{"compound": "Y₂IrNi₃", "space_group": "#166", "method": "optB88-vdW", "density of electronic states g(E) within roughly 0.4 eV on either side of the Fermi level [states/eV per atom]": 0.811}
{"compound": "LaZrNi₄Ga₂", "space_group": "#187", "system": "point defect Sn_Ga, 1 of 8 replaced", "method": "r²SCAN", "density of electronic states g(E) within roughly 0.4 eV on either side of the Fermi level [states/eV per atom]": 0.670}
{"compound": "Nb₅WCN₅", "space_group": "#8", "system": "point defect V_Nb× (site 1 of 5), supercell of 36 atoms", "method": "MS1", "density of electronic states g(E) within roughly 0.4 eV on either side of the Fermi level [states/eV per atom]": 0.239}
{"compound": "Ba2PtSi", "space_group": "Amm2", "system": "Ge substituting for Si, 1 in 8", "method": "mBEEF", "density of electronic states g(E) within roughly 0.4 eV on either side of the Fermi level [states/eV per atom]": 0.551}